Computed values

BaSSe (space group Cc); PET-OMat-S (machine-learned potential); formation energy per atom -1.39 eV per atom
C5GeSi4Sn2 (space group P3m1), neutral carbon vacancy (V_C) (site 2 of 5), 36-atom cell, from the pure elements; PET-OMat-S (machine-learned potential); formation energy 3.81 eV